Computed values

silicon (100)-(2×1) with a single chlorine on each dimer atom, etch step Cl(g) → Cl (on the site's own Si), with the surface's Ge-Si (the named bond) parted (the first reaction of Cl• near the Si-Ge back bond of (*Ge)(*Si)SiCl2; once the site has reacted with 1 Cl2; Ge in place of one of the site's Si neighbours), in-plane supercell area: 1.18 nm2
functional: HSE06-D3(BJ)//r2SCAN+rVV10 with a ωB97M-V cluster correction
remark: not checked against measurements; includes the strain of a crowded layer; without the halogen atom's spin-orbit coupling
adsorption energy before reaction (negative if bound): -0.20 eV